Calculations on orthorhombic La4RuNi3 (No. 25) with DFT (PBEsol) yield a frequency of the lowest Γ-point optical mode (negative values denote imaginary frequencies) of 34.11 cm^-1.
Calculations on tetragonal Co4PtCu4 (No. 139) with MACE-MPA-0 (machine-learned potential) yield a VRH shear modulus G of 70.43 GPa, an E_Hill of 184.7 GPa, an elastic stiffness coefficient c11 of 264.9 GPa, an elastic stiffness coefficient c12 of 88.97 GPa, an elastic stiffness coefficient c13 of 136.2 GPa and an elastic stiffness coefficient c33 of 215.7 GPa.
With PET-MAD-S 1.6 (machine-learned potential), we obtain for La4PTe3 (Cmmm) a VRH shear modulus G of 28.72 GPa, an E_Hill of 73.81 GPa, a Poisson's ratio (Voigt–Reuss–Hill average) of 0.285, an aggregate compressional wave velocity VP of 3.926 km/s, a transverse wave speed cT in a polycrystalline solid of 2.152 km/s and a ΘD (elastic) of 224.0 K.
Calculations on Ca5Cd (C2/m) with HSE06 hybrid DFT (remark: doubtful: it relaxed to a cell whose proportions differ from the given one's by over 8%) yield an E_form of -0.09 eV atom⁻¹.
With r2SCAN meta-GGA, we obtain for trigonal SrCoGaO6 (No. 162) a ρ_calc of 4.510 g cm⁻³, a ⟨dNN⟩ of 1.948 Å, a unit-cell edge length a of 4.901 Å and a cell length c of 11.05 Å.
With HSE06 hybrid DFT, we obtain for trigonal SrMg2Sb2O8 (No. 147) a theoretical energy band gap of 4.18 eV.
With SCAN, we obtain for trigonal ordered In0.5Al0.5As (No. 156) a hole effective mass (harmonic mean over directions) of 0.170 m0.
With DFT (PBEsol), we obtain for La2Ir5PtCd (Cm) (at 10 GPa) a DOS within ~0.2 eV of EF of 0.894 states/eV per atom.
With r2SCAN+D3(BJ), we obtain for triclinic C4H5N3O2 (No. 1) (pressure: 2 GPa) (remark: doubtful: it relaxed to a cell whose proportions differ from the given one's by over 8%) an effective mass of electrons of 2.86 m0.
Calculations on trigonal CrSeS (No. 156) (in the unit cell of VSeS) with SCAN yield a DOS within ~0.2 eV of EF of 0.468 states/eV per atom, a Fermi velocity averaged over the Fermi surface of 3.870 10⁵ m/s, a spin polarisation of the electronic states near the Fermi level of 67.77 % and a highest spin moment of any atom of 2.507 μ_B.
Calculations on orthorhombic PdNi3B2 (No. 42) with HSE06 hybrid DFT yield a theoretical energy band gap of 0.00 eV.
With HSE06 hybrid DFT, we obtain for orthorhombic CdMg4SeTe4 (No. 44) an E_form of -1.00 eV atom⁻¹.
Calculations on monoclinic C4H9P7 (No. 11) with HSE06+D3(BJ) yield a theoretical energy band gap of 0.00 eV.
Calculations on triclinic Mg2ZnCdO4 (No. 1) (ordered variant in Cm) with SCAN (remark: doubtful: it includes the strain energy of another functional's geometry) yield a configurational energy (C2/m ordering taken as zero) of 3.355 meV/atom.
With DFT (PBEsol), we obtain for Cu2MnSiS3Se (Cm) a hole effective mass (harmonic mean over directions) of 0.442 m0, a VRH shear modulus G of 26.88 GPa, an E_Hill of 72.81 GPa, a highest spin moment of any atom of 4.017 μ_B, a Poisson's ratio (Voigt–Reuss–Hill average) of 0.354 and an aggregate compressional wave velocity VP of 5.273 km/s.
With HSE06 hybrid DFT, we obtain for tetragonal Y5AuIn4 (No. 123) (remark: doubtful: it includes the strain energy of another functional's geometry) an E_form of -0.67 eV atom⁻¹.
With rVV10, we obtain for C2N4O4Se3 (C2/c) (remark: doubtful) an effective mass of electrons of 1.91 m0.
With mBEEF, we obtain for tetragonal Cr2Co8In5Ga (No. 139) a theoretical energy band gap of 0.00 eV.
Calculations on tetragonal Sn2Si5C (No. 82) ((001)-plane biaxial strain: +1.2%) with r2SCAN meta-GGA yield a theoretical energy band gap of 0.43 eV.
With r2SCAN meta-GGA, we obtain for monoclinic Ba6Au3Sb2As (No. 15) (remark: doubtful) a hole effective mass (harmonic mean over directions) of 0.227 m0.
Calculations on ScTaCo4Ga2 (P-6m2) with MACE-MPA-0 (machine-learned potential) yield an E_form of -0.30 eV atom⁻¹.
With r2SCAN+rVV10, we obtain for trigonal CuIn2AlO5 (No. 156) an E_form of -1.66 eV atom⁻¹.
Calculations on orthorhombic Ge5SnSe4Te2 (No. 25) with DFT (PBEsol) yield a cell volume per atom of 23.6 Å³ per atom.
With SevenNet-0 (machine-learned potential), we obtain for cubic CaMgPt4 (No. 216) a frequency of the lowest Γ-point optical mode (negative values denote imaginary frequencies) of 38.24 cm^-1.